According to vdW-DF2, Bi_Sn (site 2 of 3) in Si₃Sn₂ [I4̄m2, no. 119] (1 in 12) has a substitution energy E_sub of 0.95 eV.
At the PET-MAD-S 1.6 (machine-learned potential) level, S_B in B₂NiW₂ [Immm, no. 71] (1 in 14) shows a substitution energy E_sub of 3.31 eV.
At the HSE06 hybrid DFT level, I_Te in Cu₃NbS₂Te₂ [Cmm2, no. 35] (1 in 8) (remark: doubtful: it includes the strain energy of another functional's geometry) shows a substitution energy E_sub of 0.99 eV.
At the GGA-PBEsol level, Se substituting for P in LaPd5P [P4/mmm] (1 in 4) shows a substitution energy E_sub of 1.17 eV.